monoclinic O<sub>2</sub>Zr, (010)-oriented surface, 7.8-Å-thick slab; HSE06@PBE; conduction band minimum below the vacuum level 1.30 eV [measured: O2Zr (phase not stated): electron affinity = 2.4 eV]
Al<sub>2</sub>InN<sub>4</sub>Sc in R-3m; rev-vdW-DF2 (remark: doubtful: it includes the strain energy of another functional's geometry); heat of formation -1.12 eV per atom
hexagonal GeSb2Te4 in R-3m, (10-11) surface, 11.2 Å film; GGA-PBE; surface energy σ 0.22 J/m^2
rutile GeO2 in P42/mnm, Sb substituting for Ge, under -2% of biaxial strain in the (001) plane, 1 in 8; GGA-PBE; unit cell dimension a 4.396 Å; lattice parameter c 3.055 Å; average distance from the dopant site to its 6 nearest neighbors 2.002 Å; change in average atomic volume 3.563 %